Simulation summary

HSE06 hybrid DFT gives an Al vacancy near the heterointerface of Al<sub>0.5</sub>Ga<sub>0.5</sub>N grown pseudomorphically on GaN(0001) (6.0 Å into the Al0.5Ga0.5N from interface 2, the N face, (000-1), of GaN against Al0.5Ga0.5N, at a site bonded to 4 N) (remark: one site in one model; a metastable level; a broken-symmetry spin state; this method missed its lab check) a position of the vertical +1 → 0 level above the top of the valence band of GaN of 0.88 eV, a relaxation energy after the vertical transition from charge +1 to 0 of 0.37 eV, a position of the vertical 0 → +1 level above the top of the valence band of GaN of 0.14 eV, a relaxation energy after the vertical transition from charge 0 to +1 of 0.37 eV and a configuration coordinate displacement ΔQ for the +1/0 transition of 1.4 amu^½ Å.

HSE06 hybrid DFT gives a Si dangling bond (backed by three N) near the interface of Si3N4 on GaN(1-100) (5.0 Å into the amorphous Si3N4 from interface 2) (remark: one site in one model; one charge is only metastable; this method missed its lab check; includes rebonding) a position of the vertical -1 → 0 level above the top of the valence band of GaN of 1.77 eV, a relaxation energy after the vertical transition from charge -1 to 0 of 1.65 eV and a configuration coordinate displacement ΔQ for the 0/-1 transition of 9.6 amu^½ Å.

HSE06 hybrid DFT gives near-interfacial nitrogen vacancy in the SiO<sub>2</sub>/GaN(1-100) system (3.3 Å into the GaN from interface 1, at a site bonded to 4 Ga) (remark: one site in one model; a metastable level; this method missed its lab check) a position of the vertical +3 → +2 level above the top of the valence band of GaN of 1.65 eV, a relaxation energy after the vertical transition from charge +3 to +2 of 1.04 eV, a position of the vertical +2 → +3 level above the top of the valence band of GaN of -0.27 eV, a relaxation energy after the vertical transition from charge +2 to +3 of 0.89 eV and a configuration coordinate displacement ΔQ for the +3/+2 transition of 4.1 amu^½ Å.

HSE06 hybrid DFT gives an N vacancy near the interface of Al2SiO5 on GaN(0001) (1.5 Å into the GaN from interface 1, the Ga face, (0001), of GaN against Al2SiO5, at a site bonded to 4 Ga) (remark: one site in one model; a metastable level; this method missed its lab check) a position of the vertical 0 → -1 level above the top of the valence band of GaN of 3.70 eV, a relaxation energy after the vertical transition from charge 0 to -1 of 0.94 eV, a position of the vertical -1 → 0 level above the top of the valence band of GaN of 1.86 eV, a relaxation energy after the vertical transition from charge -1 to 0 of 0.91 eV and a configuration coordinate displacement ΔQ for the 0/-1 transition of 3.7 amu^½ Å.